DFT results

| Compound | Symmetry | System | Method | Result | experiment |
|---|---|---|---|---|---|
| CuPt-type InGaP₂ | - | (0001) in-plane biaxial strain of -1.5% | PBEsol | lattice constant a 3.939 Å; lattice constant c 19.84 Å; density 4.607 g/cm³; mean distance to the nearest neighbour 2.390 Å; shortest distance from In to its first shell of neighbours 2.478 Å; longest distance from In to its first shell of neighbours 2.537 Å | - |
| half-Heusler ScNiSb | F-43m | - | PBEsol | lattice constant a 6.036 Å; density 6.809 g/cm³; mean distance to the nearest neighbour 2.614 Å | a = 6.065 Å (MgAgAs type (half-Heusler)) |
| HfSnSi2O8 | I-4m2 | - | PBEsol | lattice constant a 6.541 Å; lattice constant c 6.005 Å; density 6.222 g/cm³; mean distance to the nearest neighbour 1.710 Å; shortest distance from Hf to its first shell of neighbours 2.094 Å; longest distance from Hf to its first shell of neighbours 2.241 Å | - |
| V₃Cr₃Ga₂ | Pmm2, no. 25 | - | PBE | lattice constant a 4.695 Å; lattice constant b 4.701 Å; lattice constant c 4.666 Å; density 7.229 g/cm³; mean distance to the nearest neighbour 2.375 Å; shortest distance from Cr to its first shell of neighbours 2.237 Å | - |